Computed values

Ba3Ca2Mg3 [Immm] by r²SCAN => shear modulus 10.1 GPa, Young's modulus 25.0 GPa, Poisson ratio 0.24, density 2.75 g/cm³, hydrostatic bulk modulus 15.8 GPa, universal anisotropy index 1.8
tetragonal Pd14CrMg [No. 123] by r²SCAN => shear modulus 50.9 GPa, Young's modulus 139 GPa, Poisson ratio 0.36, density 10.9 g/cm³, hydrostatic bulk modulus 169 GPa, universal anisotropy index 1.3
monoclinic BaCu2As2O8 [No. 14] by r²SCAN => shear modulus 23.3 GPa, Young's modulus 61.7 GPa, Poisson ratio 0.33, density 4.95 g/cm³, hydrostatic bulk modulus 51.5 GPa, universal anisotropy index 5.4
monoclinic SnY6Se2S3 [No. 12] by r²SCAN => shear modulus 48.4 GPa, Young's modulus 121 GPa, Poisson ratio 0.25, density 5.32 g/cm³, hydrostatic bulk modulus 82.3 GPa, universal anisotropy index 1.2
orthorhombic CoSrO3 [No. 36] by r2SCAN+U => shear modulus 79.6 GPa, Young's modulus 198 GPa, Poisson ratio 0.24, density 5.66 g/cm³, hydrostatic bulk modulus 128 GPa, universal anisotropy index 0.04; vs experimental value: CoSrO3 (perovskite, Pm-3m): density = 5.605 g/cm³ (from unit-cell volume)
monoclinic Zn2Pd8Mn [No. 12] by r²SCAN => shear modulus 52.4 GPa, Young's modulus 142 GPa, Poisson ratio 0.36, density 10.7 g/cm³, hydrostatic bulk modulus 164 GPa, universal anisotropy index 1.5
orthorhombic SnCdP14 [No. 62] by r²SCAN => shear modulus 16.9 GPa, Young's modulus 41.6 GPa, Poisson ratio 0.23, density 3.06 g/cm³, hydrostatic bulk modulus 18.7 GPa, universal anisotropy index 4.3
C16H8O8Th [C2/c] by r2SCAN+rVV10 => shear modulus 9.2 GPa, Young's modulus 24.7 GPa, Poisson ratio 0.34, density 2.15 g/cm³, hydrostatic bulk modulus 18.0 GPa, universal anisotropy index 22